First-principles data

| Formula | Space group | Functional | Index of refraction calculated with HSE06 | HSE06 birefringence |
|---|---|---|---|---|
| triclinic Be1 Bi1 F7 Hg2 | No. 1 | HSE06, on the structure from r²SCAN, of the electrons alone, at long wavelengths | 1.754 | 0.262 |